Calculated properties

We ran r2SCAN meta-GGA on RbNaZnO2 in C2/c and found that its E_form is -1.55 eV/atom. When Hf4Se in Pm-3m is calculated with r2SCAN meta-GGA, the E_form is 0.00 eV/atom. When Sc5HfCu4 in P4/mmm is calculated with vdW-DF-cx (remark: doubtful: it includes the strain energy of another functional's geometry), the E_form is -0.20 eV/atom. When VFeIr2 in Pmmm is calculated with SevenNet-0 (machine-learned potential), the E_form is -0.35 eV/atom. When AgGe2P3 in Imm2 is calculated with r2SCAN meta-GGA, the E_form is -0.01 eV/atom. When Pt2Pd3 in I4/mmm is calculated with HSE06 hybrid DFT, the E_form is -0.02 eV/atom. We ran DFT-LDA on Hf3Al5 in Pmmm (remark: doubtful: it includes the strain energy of another functional's geometry) and found that its E_form is -0.41 eV/atom. When Cu3AuTe2 in I4_132 is calculated with r²SCAN+D3(BJ) (remark: doubtful: it includes the strain energy of another functional's geometry), the E_form is 0.08 eV/atom. We ran PET-MAD-S 1.6 (machine-learned potential) on Cs3PSeS2 in Cm (Cm chemical order, 33% hetero-pairs) and found that its E_form is -1.11 eV/atom. When hR24-WB3 is calculated with SCAN (remark: doubtful: it includes the strain energy of another functional's geometry), the E_form is -0.25 eV/atom. When YBiO2Te in P2_1/m is calculated with MACE-MPA-0 (machine-learned potential), the E_form is -2.03 eV/atom. When GeZnO2 in P4mm is calculated with DFT-LDA (remark: doubtful: it includes the strain energy of another functional's geometry), the E_form is -1.26 eV/atom. We ran RPA@r²SCAN on SrScS2 in R-3m and found that its E_form is -2.23 eV/atom. We ran GGA-PBEsol on TiB3 in R-3m and found that its E_form is -0.60 eV/atom. We ran WC on Fe4PtPd3 in C2/m (remark: doubtful: it includes the strain energy of another functional's geometry) and found that its E_form is -0.11 eV/atom. We ran SCAN on CaAs2O4 in I4/mmm and found that its E_form is -1.74 eV/atom. We ran DFT-LDA on BiTe2Br4 in P-1 and found that its E_form is -0.70 eV/atom. When ZnHgSb in P6_3mc is calculated with HSE06 hybrid DFT (remark: doubtful: it includes the strain energy of another functional's geometry), the E_form is 0.17 eV/atom. We ran r2SCAN meta-GGA on Li3Bi in P6_3/mmc and found that its E_form is -0.65 eV/atom. Measurements on Li3Bi (Fm-3m) find a formation enthalpy of -232.3 kJ/mol. When Ba2BiSb3Se8 in Cm is calculated with MACE-MPA-0+D3(BJ) (machine-learned potential), the E_form is -0.78 eV/atom. When PbLaAlS4 in P21/m is calculated with r2SCAN meta-GGA, the E_form is -1.53 eV/atom. We ran GGA-PBEsol on In4Al2PAs5 in P3m1 and found that its E_form is -0.25 eV/atom. We ran r2SCAN meta-GGA on Zr7Te in Fm-3m and found that its E_form is -0.19 eV/atom. When Co4PtNi5 in C2/m is calculated with SevenNet-0 (machine-learned potential), the E_form is 0.01 eV/atom.